Computed values

Bi3Se4 (R-3m), Ti substituting for Bi (site 1 of 2), 1 in 12 by optPBE-vdW => D(E) averaged from about 0.4 eV below to about 0.4 eV above EF 0.651 states/eV per atom, net spin magnetic moment per cell 0.002 μB, largest local spin magnetic moment μ_spin 0.001 μB
ordered In0.5Al0.5P0.5As0.5(010) slab (Cm, #8), film 8.2 angstroms in thickness by GGA-PBEsol => E_vac − E_CBM 4.14 eV
AsCu3Pd4 (I4/mmm, #139), neutral antisite Pd on the As sublattice, cell size N_atoms = 32 by vdW-DF3-opt1 => D(E) averaged from about 0.4 eV below to about 0.4 eV above EF 0.420 states/eV per atom
FePtSb2Ti2 (Fdd2, #43), Si substituting for Sb, substitution level 1/8 by GGA-PBEsol => ΔE_sub 0.16 eV